Calculated properties

Ca₂HfO₄ (Pbam), conduction electrons by r²SCAN+SOC -> thermoelectric power (TEP) at 900 K with doping of 1e+18 per cubic centimetre -608 uV/K, thermoelectric power (TEP) at 900 K with doping of 1e+19 per cubic centimetre -411 uV/K, thermoelectric power (TEP) at 900 K with doping of 1e+20 per cubic centimetre -222 uV/K, thermoelectric power (TEP) at 900 K with doping of 1e+21 per cubic centimetre -82 uV/K